HCOOH* → CHOH* + O* on Ru(0001) with 0.6 p-cymene molecules per nm² preadsorbed, 1.59 nm² cell, cymene: p-cymene by optB88-vdW//rev-vdW-DF2 (remark: the same calculation in rev-vdW-DF2 missed its lab check on clean surfaces' barriers; the clean surface's cell may differ in width) => coverage-induced shift of the transition-state energy from its clean-surface value, both relative to the gas phase -0.05 eV